First-principles data

crystal	case	theory	remark	desorption energy of the etch product [eV]
bare rutile SnO2(110)	reaction Sn(CF3COO)4* + 4 H* (on O) → Sn vacancy holding 4 H + Sn(CF3COO)4(g) at a top Sn atom (originally bonded to 5 O), 1.29 nm² cell	HSE06-D3(BJ)//r2SCAN+rVV10	not checked against measurements; a state may be metastable; crowded by its periodic images; sensitive to the slab's thickness	3.90